Simulation summary

Calculations on a Zn atom (bonded to 4 O; 3.07 Å from the defect) at an O vacancy holding one H (charge -1; as H on metal; the missing O was bonded to 3 In and 1 Zn; nearest metals Ga at 1.7 Å, In at 1.7 Å, In at 2.5 Å, In at 2.9 Å and Zn at 3.2 Å) in amorphous In-Ga-Zn-O (In:Ga:Zn = 4:1:1) with LAK on r2SCAN geometries (remark: such values missed their lab check; a learned potential made the glass; metals trap two of the electrons, and in HSE06 such forms are almost never as stable as charge +1) yield a quadrupole coupling C_Q of ⁶⁷Zn of -13.8 MHz.
Calculations on the ZnCl<sub>2</sub>/Rh(111) adsorption system with optB88-vdW//rev-vdW-DF2 (remark: the same calculation in rev-vdW-DF2 missed its lab check on binding energies; some starts fell apart, so it may be short-lived) yield a harmonic free energy of adsorption at 10 Pa (200 °C) of -0.75 eV, a harmonic free energy of adsorption at 10 Pa (300 °C) of -0.52 eV and a harmonic free energy of adsorption at 10 Pa (400 °C) of -0.29 eV.